First-principles data

[transition-state theory on rev-vdW-DF2//r2SCAN+rVV10] clean (100) surface of TiN, MoO2Cl2 adsorbed on a full inhibitor layer of isopropanol (bound by iPrOH → C3H7O* + ½ H2; 5.0 per nm²), at a gas pressure of 10 Pa, in a 1.78 nm² simulation cell (remark: not checked against measurements; its electronic state is in doubt; the adsorbed precursor is ionized, so this holds only at about one per cell; with estimated vibrations): log10 of the equilibrium fractional coverage by the intact molecule, ignoring reactions (400 °C) = -7.5
[transition-state theory on HSE06-D3(BJ)//r2SCAN+rVV10] amorphous SiO₂ with 4.1 OH/nm², reaction O-H* + Ru(EtCp)2 → O-Ru(EtCp)* + EtCpH (Ru(EtCp)2 = bis(ethylcyclopentadienyl)ruthenium) at a full inhibitor layer of 1,3-dimethylimidazol-2-ylidene (bound by IMe + H* → C5H9N2*; 0.7 per nm²), at a gas pressure of 10 Pa, in a 1.45 nm² simulation cell (remark: not checked against measurements; one patch of a glass that a learned potential made; the slab has a lower form; with estimated vibrations): log10 of the rate constant of desorption of the gaseous product in s⁻¹ (250 °C) = 5.4
[rev-vdW-DF2//r2SCAN+rVV10] bare Ru(0001), reaction Ru(acac)3 → Ru(acac)2* + acac* (Ru(acac)3 = tris(acetylacetonato)ruthenium) at a full inhibitor layer of bis(dimethylamino)dimethylsilane (bound by SiMe2(NMe2)2 → SiC6H17N2* + ½ H2; 1.9 per nm²), less one molecule per cell,, 1.57 nm² cell (remark: not checked against measurements; the top may be a constrained point on the way into the layer): transition-state energy (relative to the separated reactants) = 0.43 eV, shift of the transition-state energy by the inhibitor (inhibited less uninhibited surface, each at its best site) = 3.56 eV
[optB88-vdW//r2SCAN+rVV10] amorphous HfO2 with 6.7 F per nm², reaction [C4H9S]* + Ru(tmm)(CO)3 → [C4H9S]Ru(tmm)(CO)2* + CO (Ru(tmm)(CO)3 = tricarbonyl(trimethylenemethane)ruthenium) at a full inhibitor layer of butanethiol (bound by BuSH + F* → C4H9S* + HF; 4.2 per nm²), less one molecule per cell,, 1.19 nm² cell (remark: not checked against measurements; an unconfirmed saddle; one patch of a glass that a learned potential made; the slab has a lower form): transition-state energy (relative to the separated reactants) = 0.93 eV, activation barrier (from the adsorbed state) = 1.88 eV
[transition-state theory on optB88-vdW//r2SCAN+rVV10] bare tungsten(110), reaction [C5H15N2Si]* + Hf(NMe2)4 → NMe2* + [C5H15N2Si]Hf(NMe2)3* (Hf(NMe2)4 = tetrakis(dimethylamido)hafnium) at a full inhibitor layer of tris(dimethylamino)(methyl)silane (bound by SiMe(NMe2)3 → SiC5H15N2* + C2H6N*; 1.3 per nm²), at a gas pressure of 10 Pa, in a 1.48 nm² simulation cell (remark: not checked against measurements; from a constrained structure, not a true saddle; with estimated vibrations): log10 of the rate constant of the reaction from the adsorbed state in s⁻¹ (250 °C) = -27.9